Computed values

1. hydroxylated ZrO2(-111) in the monoclinic phase, with 4.5 bridging OH/nm², reaction O-H* + MoO2Cl2 → O-MoO2Cl* + HCl at a full inhibitor layer of butanal (bound by butanal + H* → C4H9O*; 3.0 per nm²), less one molecule per cell,, 1.33 nm² cell, gas at 10 Pa: transition-state theory on optB88-vdW//r2SCAN+rVV10 (remark: not checked against measurements; from a constrained structure, not a true saddle; other bonds change too; the products lie above the transition state; with estimated vibrations) log10 of the site-normalised net rate (s⁻¹) at 250 °C, parallel reactions not considered 3.9, log10 of the site-normalised net rate (s⁻¹) at 400 °C, parallel reactions not considered 4.2, log10 of the site-normalised net rate (s⁻¹) at 550 °C, parallel reactions not considered 4.1
2. non-crystalline SiO2 with 4.1 surface OH per nm², reaction O-H* + (O)2AlEt* → (O)3Al* + C2H6 (later ligand exchange; following O-H* + AlEt3 → O-AlEt2* + C2H6 and then O-H* + O-AlEt2* → (O)2AlEt* + C2H6; the grafted Al is bonded to two O of the surface), 1.45 nm² cell: ωB97M-V//r2SCAN+rVV10 (remark: r2SCAN+rVV10 missed its lab check on barriers; may be largely strain; one patch of a glass that a learned potential made) activation energy 1.56 eV
3. process NI(g) + e⁻ → N(g) + I⁺(g) + 2e⁻: ωB97M-V//ωB97X-D3(BJ) (remark: not checked against measurements) thermodynamic threshold (T = 0 K) 11.88 eV
4. Ca + Ca system (two neutral atoms in free space), lowest electronic state found, spin-unrestricted: scalar-relativistic r2SCAN mean-square total spin ⟨S²⟩ at a distance of 0.2 Å 2.03, mean-square total spin ⟨S²⟩ at a distance of 0.25 Å 2.00, mean-square total spin ⟨S²⟩ at a distance of 0.3 Å 0.00, mean-square total spin ⟨S²⟩ at a distance of 0.35 Å 2.00, mean-square total spin ⟨S²⟩ at a distance of 0.4 Å 2.00, mean-square total spin ⟨S²⟩ at a distance of 0.45 Å 2.00
5. 2L WS2 (R-type, AbA BcB → AbA CaC sliding), under a vertical pressure of 8 GPa, sites lettered from the bottom, anions in capitals: r2SCAN+rVV10 (remark: not checked against measurements) γDW (shear, Frenkel-Kontorova) 1.882 eV/nm, FK-model line energy of a tensile stacking boundary 3.018 eV/nm, tensile DW width (FK model) 3.65 nm
6. amorphous mixed oxide of indium, gallium and zinc in the atomic proportions 1:3:2, Ga atom (bonded to 4 O; 2.64 Å from the defect) at an O vacancy holding two H (charge 0; as two H on metals; the missing O was bonded to 2 Ga and 1 Zn; nearest metals Ga at 1.7 Å, Zn at 2.0 Å, Ga at 2.0 Å, Ga at 3.1 Å and In at 3.4 Å): DFT-r2SCAN (remark: such values missed their lab check; a learned potential made the glass) nuclear quadrupole coupling constant C_Q of ⁷¹Ga 25.5 MHz, η (EFG) 0.13
7. gas-phase reaction MoO2Br2 + SiH3OH → MoO2(OSiH3)Br + HBr, second reactant: a molecular model of a lone silanol, in its smallest model; surface modeled: silica: r2SCAN-D4//ωB97X-D3(BJ) (remark: not checked against measurements) molar reaction enthalpy ΔrH at T = 298 K 4.0 kJ mol⁻¹
8. hydrogenated amorphous SiCN with 21 atomic percent hydrogen (simulated as Si46N32C26H28), one CO2 molecule, at one cell's lowest site, centred 2.38 Å from the nearest atom of the undisturbed glass, closest contact O to H 2.24 Å, at rest: r2SCAN+rVV10 (remark: the glass is a bond-switching model; for the intact gas, which may also react with the glass) molecular Bader charge -0.04 e, largest bond distance within the molecule 1.172 Å, max. glass-atom displacement 0.14 Å, distortion energy of the glass matrix 0.03 eV